Simulation summary

crystal	symmetry	system	functional	remark	result
cubic CaF2	Fm-3m, cubic	Co interstitial defect, at the energy minimum of the migration path	HSE06	not checked against measurements	Ω_rel for q = +1 with EF at the valence-band maximum 10.2 Å^3; charge-state +1 relaxation volume, Fermi level pinned to the conduction band edge 22.3 Å^3
GaSb	-	complex formed by a H interstitial defect and a Ga-site vacancy, charge-state-specific ground-state geometry	r2SCAN	not checked against measurements	Ω_rel for q = -1 with EF at the valence-band maximum -12.2 Å^3; charge-state -1 relaxation volume, Fermi level pinned to the conduction band edge -34.8 Å^3; (dE_f/dε_∥)_min over orientations, (001) biaxial strain, tension positive, q = -1, EF = E_VBM 21 meV/%; upper bound over defect orientations of the formation energy change per unit tensile biaxial strain in the (001) plane, charge -1, Fermi level at VBM 59 meV/%; lowest slope of formation energy vs. tensile strain among defect orientations, uniaxial stress along [110], charge -1, Fermi level at the valence band maximum -5 meV/%; max ∂E_form/∂ε for [110] uniaxial stress, tension positive, maximum taken over orientations, charge state q = -1, εF = VBM 48 meV/%
zinc-blende GaAs	F-43m	interstitial N, in its lowest form at each charge	HSE06	-	V_rel (q = 0) 11.0 Å^3; biaxial strain coefficient of the defect formation energy ((001) plane, tensile positive), lowest value over all orientations, charge state 0 -119 meV/%; (dE_f/dε_∥)_max over orientations, (001) biaxial strain, tension positive, q = 0 67 meV/%; dE_f/dε for uniaxial stress ∥ [110] (ε > 0 in tension, q = 0, min. over orientations) -58 meV/%; dE_f/dε for uniaxial stress ∥ [110] (ε > 0 in tension, q = 0, max. over orientations) 83 meV/%
θ-Al2O3	-	complex formed by Mg on the Al site and F on the O site, charge-state-specific ground-state geometry	DD-r2SCAN	not checked against measurements	Ω_rel for q = -2 with EF at the valence-band maximum 9.7 Å^3; charge-state -2 relaxation volume, Fermi level pinned to the conduction band edge -4.8 Å^3; slope of defect formation energy vs. (001) biaxial tensile strain, charge state -2, Fermi level at VBM -123 meV/%; linear coefficient of E_f(ε) for uniaxial stress in the [100] direction, ε > 0 in tension, charge state -2, εF at the VBM -18 meV/%
bixbyite In2O3	Ia-3, cubic	complex formed by Ga on the In site and Ga on the In site, charge-state-specific ground-state geometry	DD-r2SCAN	the pair may not be bound; not checked against measurements	V_rel (q = 0) -16.2 Å^3; biaxial strain coefficient of the defect formation energy ((001) plane, tensile positive), lowest value over all orientations, charge state 0 172 meV/%; (dE_f/dε_∥)_max over orientations, (001) biaxial strain, tension positive, q = 0 201 meV/%; dE_f/dε for uniaxial stress ∥ [110] (ε > 0 in tension, q = 0, min. over orientations) 35 meV/%; dE_f/dε for uniaxial stress ∥ [110] (ε > 0 in tension, q = 0, max. over orientations) 84 meV/%
4H-SiC	-	complex formed by a C self-interstitial and a C-on-Si antisite defect, charge-state-specific ground-state geometry	DD-r2SCAN	the spin is unsure; not checked against measurements	V_rel (q = 0) 1.4 Å^3; slope of the defect formation energy versus biaxial strain in the (001) plane (tensile positive) for charge state 0 -13 meV/%; dE_f/dε for uniaxial stress ∥ [100] (ε > 0 in tension, q = 0, min. over orientations) -79 meV/%; dE_f/dε for uniaxial stress ∥ [100] (ε > 0 in tension, q = 0, max. over orientations) 142 meV/%
cubic BAs	F-43m	Be on B's site next to C on As's site, in its lowest form at each charge	DD-r2SCAN	not checked against measurements	Ω_rel for q = -1 with EF at the valence-band maximum -10.3 Å^3; charge-state -1 relaxation volume, Fermi level pinned to the conduction band edge -9.3 Å^3; slope of defect formation energy vs. (001) biaxial tensile strain, charge state -1, Fermi level at VBM 143 meV/%; lowest slope of formation energy vs. tensile strain among defect orientations, uniaxial stress along [110], charge -1, Fermi level at the valence band maximum 65 meV/%; max ∂E_form/∂ε for [110] uniaxial stress, tension positive, maximum taken over orientations, charge state q = -1, εF = VBM 75 meV/%
Si	-	complex formed by Se at a substitutional site and Ga at a substitutional site, charge-state-specific ground-state geometry	HSE06	-	V_rel (q = 0) 7.3 Å^3; slope of the defect formation energy versus biaxial strain in the (001) plane (tensile positive) for charge state 0 -56 meV/%; dE_f/dε for uniaxial stress ∥ [110] (ε > 0 in tension, q = 0, min. over orientations) -39 meV/%; dE_f/dε for uniaxial stress ∥ [110] (ε > 0 in tension, q = 0, max. over orientations) -13 meV/%
GaN	-	complex formed by Mg on the Ga site and Ge on the Ga site, charge-state-specific ground-state geometry	r2SCAN	not checked against measurements	V_rel (q = 0) 1.7 Å^3; slope of the defect formation energy versus biaxial strain in the (001) plane (tensile positive) for charge state 0 -46 meV/%; dE_f/dε for uniaxial stress ∥ [100] (ε > 0 in tension, q = 0, min. over orientations) -22 meV/%; dE_f/dε for uniaxial stress ∥ [100] (ε > 0 in tension, q = 0, max. over orientations) -13 meV/%
InP	-	N interstitial defect, at the energy minimum of the migration path	HSE06	a rival form or path lies close; the same calculation in r2SCAN missed its lab check	Ω_rel for q = +1 with EF at the valence-band maximum 15.6 Å^3; charge-state +1 relaxation volume, Fermi level pinned to the conduction band edge 29.8 Å^3
alpha-quartz SiO2	P3_221, trigonal	complex formed by a Si-site vacancy and Zr on the Si site, charge-state-specific ground-state geometry	HSE06	not checked against measurements	V_rel (q = 0) 3.3 Å^3; slope of the defect formation energy versus biaxial strain in the (001) plane (tensile positive) for charge state 0 -61 meV/%; dE_f/dε for uniaxial stress ∥ [100] (ε > 0 in tension, q = 0, min. over orientations) -58 meV/%; dE_f/dε for uniaxial stress ∥ [100] (ε > 0 in tension, q = 0, max. over orientations) -12 meV/%
monoclinic HfO2	P21/c	Sn on Hf's site next to Ta on Hf's site, in its lowest form at each charge	DD-r2SCAN	not checked against measurements	Ω_rel for q = +1 with EF at the valence-band maximum -3.8 Å^3; charge-state +1 relaxation volume, Fermi level pinned to the conduction band edge -2.5 Å^3; slope of defect formation energy vs. (001) biaxial tensile strain, charge state +1, Fermi level at VBM 147 meV/%; linear coefficient of E_f(ε) for uniaxial stress in the [100] direction, ε > 0 in tension, charge state +1, εF at the VBM 65 meV/%
tetragonal HfSiO4	I4_1/amd, tetragonal	Sb interstitial defect, at the energy minimum of the migration path	HSE06	a rival form or path lies close; not checked against measurements	Ω_rel for q = +3 with EF at the valence-band maximum 24.7 Å^3; charge-state +3 relaxation volume, Fermi level pinned to the conduction band edge 36.5 Å^3
beta-Ga2O3	C2/m	C on O's site next to interstitial Ga, in its lowest form at each charge	r2SCAN	not checked against measurements	Ω_rel for q = +3 with EF at the valence-band maximum 20.9 Å^3; charge-state +3 relaxation volume, Fermi level pinned to the conduction band edge 42.6 Å^3; slope of defect formation energy vs. (001) biaxial tensile strain, charge state +3, Fermi level at VBM -433 meV/%; linear coefficient of E_f(ε) for uniaxial stress in the [100] direction, ε > 0 in tension, charge state +3, εF at the VBM -140 meV/%
rocksalt ZrN	Fm-3m, cubic	S on the Zr site	RPBE	not checked against measurements	Ω_rel 6.7 Å^3; biaxial strain coefficient of the defect formation energy ((001) plane, tensile positive), lowest value over all orientations -161 meV/%; largest (most positive or least negative) strain derivative of the formation energy among defect orientations, (001) biaxial tension -140 meV/%; strain derivative of the defect formation energy for uniaxial stress along [100] (tensile strain positive), minimum over defect orientations -75 meV/%; dE_f/dε for uniaxial stress ∥ [100] (ε > 0 in tension, max. over orientations) -58 meV/%
bixbyite Sc2O3	-	complex formed by Mg on the Sc site and Mg on the Sc site, charge-state-specific ground-state geometry	DD-r2SCAN	not checked against measurements	V_rel (q = 0) -2.6 Å^3; biaxial strain coefficient of the defect formation energy ((001) plane, tensile positive), lowest value over all orientations, charge state 0 -24 meV/%; (dE_f/dε_∥)_max over orientations, (001) biaxial strain, tension positive, q = 0 140 meV/%; dE_f/dε for uniaxial stress ∥ [110] (ε > 0 in tension, q = 0, min. over orientations) -17 meV/%; dE_f/dε for uniaxial stress ∥ [110] (ε > 0 in tension, q = 0, max. over orientations) 105 meV/%
Ti	P63/mmc	Ar trapped at a vacancy, Ar next to 12 Ti	r2SCAN	rough, from a coarse k-mesh	Ω_rel 9.8 Å^3
Si2N2O	Cmc21	interstitial K, in the lowest form on its migration path	HSE06	not checked against measurements	Ω_rel for q = +1 with EF at the valence-band maximum 9.0 Å^3; charge-state +1 relaxation volume, Fermi level pinned to the conduction band edge 18.3 Å^3
cubic Nb	Im-3m, cubic	F–vacancy complex, F coordinated by 5 Nb	r2SCAN	rough, from a coarse k-mesh	Ω_rel -3.4 Å^3
HfZrO4	Pc	F on O's site next to La on Hf's site, an ordered alloy, in its lowest form at each charge	r2SCAN	not checked against measurements	V_rel (q = 0) 13.9 Å^3; slope of the defect formation energy versus biaxial strain in the (001) plane (tensile positive) for charge state 0 -250 meV/%; strain coefficient of the formation energy for uniaxial stress along [100], tension positive, charge state q = 0 -67 meV/%
cubic Ta	Im-3m, cubic	Ga at a substitutional site	r2SCAN	the same calculation in PBEsol missed its lab check	Ω_rel -2.7 Å^3; dE_f/dε for biaxial strain in the (110) plane, tension positive 33 meV/%; dE_f/dε (uniaxial stress ∥ [100], tensile ε > 0) 9 meV/%
zinc-blende GaP	F-43m	Mg on Ga's site next to N on P's site, in its lowest form at each charge	r2SCAN	not checked against measurements	Ω_rel for q = -1 with EF at the valence-band maximum -15.9 Å^3; charge-state -1 relaxation volume, Fermi level pinned to the conduction band edge -12.9 Å^3; slope of defect formation energy vs. (001) biaxial tensile strain, charge state -1, Fermi level at VBM 100 meV/%; lowest slope of formation energy vs. tensile strain among defect orientations, uniaxial stress along [110], charge -1, Fermi level at the valence band maximum 40 meV/%; max ∂E_form/∂ε for [110] uniaxial stress, tension positive, maximum taken over orientations, charge state q = -1, εF = VBM 58 meV/%
fcc Co	-	Ag at a substitutional site	PBEsol	the same calculation in RPBE missed its lab check	Ω_rel 6.2 Å^3; dE_f/dε for biaxial strain in the (111) plane, tension positive -135 meV/%; dE_f/dε (uniaxial stress ∥ [100], tensile ε > 0) -25 meV/%
cubic ScAl3	Pm-3m, cubic	complex formed by a Sc-site vacancy and a B interstitial defect	r2SCAN	-	relaxation volume V_rel calculated with a supercell of 216 lattice sites -0.2 Å^3; shortest defect–Al distance 2.09 Å; d(B–vac) 1.66 Å; QTAIM charge of the B defect atom -3.17 e
CuAu-I ordered In0.5Ga0.5As	P-4m2, tetragonal	complex formed by Te on the As site and C on the As site, chemically ordered alloy, most stable configuration at every charge state	DD-r2SCAN	not checked against measurements	V_rel (q = 0) -15.4 Å^3; slope of the defect formation energy versus biaxial strain in the (001) plane (tensile positive) for charge state 0 53 meV/%; formation energy change per unit tensile strain under uniaxial stress along [100] (tetragonal axes), lowest value over orientations, q = 0 21 meV/%; formation energy change per unit tensile strain under uniaxial stress along [100] (tetragonal axes), highest value over orientations, q = 0 31 meV/%
Al3Ti	I4/mmm	Cl on Al's site near Al on Ti's site, D022 structure	r2SCAN	-	relaxation volume V_rel calculated with a supercell of 256 lattice sites 5.2 Å^3; shortest defect–Ti distance 2.42 Å; QTAIM charge of the Cl defect atom -0.98 e
A-type La2O3	-	B interstitial defect, at the energy minimum of the migration path	HSE06	a rival form or path lies close; not checked against measurements	Ω_rel for q = -1 with EF at the valence-band maximum 25.4 Å^3; charge-state -1 relaxation volume, Fermi level pinned to the conduction band edge 24.6 Å^3
zinc-blende ZnSe	F-43m	In on Zn's site next to a vacancy of Se, in its lowest form at each charge	DD-r2SCAN	not checked against measurements	Ω_rel for q = +1 with EF at the valence-band maximum 5.9 Å^3; charge-state +1 relaxation volume, Fermi level pinned to the conduction band edge 17.1 Å^3; slope of defect formation energy vs. (001) biaxial tensile strain, charge state +1, Fermi level at VBM -20 meV/%; lowest slope of formation energy vs. tensile strain among defect orientations, uniaxial stress along [110], charge +1, Fermi level at the valence band maximum -19 meV/%; max ∂E_form/∂ε for [110] uniaxial stress, tension positive, maximum taken over orientations, charge state q = +1, εF = VBM -2 meV/%
β-Si3N4	P6_3/m, hexagonal	complex formed by Ti on the Si site and B on the Si site, charge-state-specific ground-state geometry	HSE06	not checked against measurements	V_rel (q = 0) -0.4 Å^3
cubic Y2O3	-	complex formed by F on the O site and Al on the Y site, charge-state-specific ground-state geometry	HSE06	not checked against measurements	Ω_rel for q = +1 with EF at the valence-band maximum -12.7 Å^3; charge-state +1 relaxation volume, Fermi level pinned to the conduction band edge -8.1 Å^3; (dE_f/dε_∥)_min over orientations, (001) biaxial strain, tension positive, q = +1, EF = E_VBM 101 meV/%; upper bound over defect orientations of the formation energy change per unit tensile biaxial strain in the (001) plane, charge +1, Fermi level at VBM 131 meV/%; lowest slope of formation energy vs. tensile strain among defect orientations, uniaxial stress along [110], charge +1, Fermi level at the valence band maximum 20 meV/%; max ∂E_form/∂ε for [110] uniaxial stress, tension positive, maximum taken over orientations, charge state q = +1, εF = VBM 61 meV/%
wurtzite AlN	P63mc	O on N's site next to Sc on Al's site, in its lowest form at each charge	DD-r2SCAN	not checked against measurements	Ω_rel for q = -1 with EF at the valence-band maximum 12.4 Å^3; charge-state -1 relaxation volume, Fermi level pinned to the conduction band edge 5.4 Å^3; slope of defect formation energy vs. (001) biaxial tensile strain, charge state -1, Fermi level at VBM -309 meV/%; lowest slope of formation energy vs. tensile strain among defect orientations, uniaxial stress along [100], charge -1, Fermi level at the valence band maximum -118 meV/%; max ∂E_form/∂ε for [100] uniaxial stress, tension positive, maximum taken over orientations, charge state q = -1, εF = VBM -106 meV/%
monoclinic ZrO2	P21/c	Ge on Zr's site next to Ge on Zr's site, in its lowest form at each charge	DD-r2SCAN	not checked against measurements	Ω_rel for q = -2 with EF at the valence-band maximum 6.8 Å^3; charge-state -2 relaxation volume, Fermi level pinned to the conduction band edge 6.2 Å^3; slope of defect formation energy vs. (001) biaxial tensile strain, charge state -2, Fermi level at VBM 53 meV/%; linear coefficient of E_f(ε) for uniaxial stress in the [100] direction, ε > 0 in tension, charge state -2, εF at the VBM -86 meV/%